Computed values

## tetragonal ordered Sn$_{0.5}$Ge$_{0.5}$S [P4/mmm]
rVV10 results
computed band gap: 0.0 eV

## L12 PdCu3 [Pm-3m], -1% uniaxial strain along [111]
r2SCAN results
lattice constant a: 3.673 Å
density: 9.959 g/cm³
mean distance to the nearest neighbour: 2.586 Å
shortest distance from Pd to its first shell of neighbours: 2.586 Å
longest distance from Pd to its first shell of neighbours: 2.608 Å
mean transverse strain: 0.314 %
experimental value: unstrained PdCu3 (L1_2 (AuCu3 type), Pm-3m): a = 3.7 Å (composition approximate)